We ran DFT-PBE on Fe$_{2}$Pt$_{3}$PdNi$_{2}$ in Pmm2, no. 25 and found that its volume is 13.7 Å3/atom.
When In$_{2}$GaAlAs$_{4}$ in Pmm2, no. 25 is calculated with PBE+D3, the electron effective mass is 0.04 m₀.
We ran PET-MAD-S 1.6+D3(BJ) (machine-learned potential) on SnGeS$_{3}$Se in P3m1, no. 156 (periodic 1/1 multilayer) and found that its formation enthalpy is -0.39 eV/atom.
When a 2D form of InS is calculated with DFT-r2SCAN, the ionization energy is 6.70 eV.
When LiMgAs in P4/nmm is calculated with DFT-PBE (remark: doubtful: it includes the strain energy of another functional's geometry), the formation enthalpy is -0.68 eV/atom.
When Sn2Ge2SeSTe2 in Pm (2 + 2 superlattice) is calculated with DFT (LDA) (remark: doubtful: it includes the strain energy of another functional's geometry), the formation enthalpy is -0.19 eV/atom.
When ZrSnSe2S2 in Pm (1 + 1 superlattice) is calculated with PBE+D3(BJ), the crystallographic density D$_{x}$ is 4.973 g/cm³, the average nearest-neighbor distance ⟨d$_{NN}$⟩ is 2.585 angstrom, the lattice constant a is 5.940 angstrom, the unit-cell parameter b is 3.700 angstrom, the c-axis lattice parameter is 6.565 angstrom and the conventional-cell β is 91.41 °.
When MoWB8 in Pmmn (2 + 2 superlattice) is calculated with PET-MAD-S 1.6 (machine-learned potential), the arithmetic mean of the Voigt and Reuss shear moduli is 270.3 GPa and the isotropic Young's modulus in the Voigt–Reuss–Hill (VRH) scheme is 620.2 GPa.
When MnFeCo4Ni2 in P3m1 (2 + 2 superlattice) is calculated with DFT-PBEsol, the net magnetization is 1.06 μB/atom.
When a 2D form of TiS$_{2}$ (bilayer, parallel stacking, S above subsurface S) is calculated with vdW-DF-cx (remark: doubtful), the electronic density of states near the Fermi level (within about 0.2 eV) is 0.130 states/eV per atom.
We ran PW91 on HfTiCN in P3m1, no. 156 (periodic 1/1 multilayer) and found that its electronic density of states near the Fermi level (within about 0.4 eV) is 0.362 states/eV per atom.
We ran PBE+D3(BJ) on a 2D form of CdCl$_{2}$ (parallel bilayer, Cl-on-Cd stacking) and found that its ionization energy is 7.98 eV.
We ran DFT-PBEsol on FePtNi$_{2}$ in Pmm2, no. 25 and found that its formation enthalpy is -0.13 eV/atom.
We ran AM05 on FeCoB2 in Pmn21 (remark: doubtful: the average over energy may be far from the value at the Fermi level itself, and can even change the other way) and found that its electron spin polarization in an energy window around E$_{F}$ is -50.47 %.
When HfZr in P-6m2 (1 + 1 superlattice) is calculated with DFT (LDA), the c-axis resistivity scaling figure of merit (ρ$_{0λ}$) is 13.74 10⁻¹⁶ Ω m².
When Cs$_{4}$LiAgBi$_{2}$ in C2/m, no. 12 (periodic 1/1 multilayer) is calculated with DFT-PBE, the volume is 46.3 Å3/atom.